DFT results

Experimentally, Ni (Fm-3m) has a Debye temperature of 450 K (low-temperature value).
Task: estimate the PBE+rVV10L result for Ni.
Answer: elastic Debye temperature 493.5 K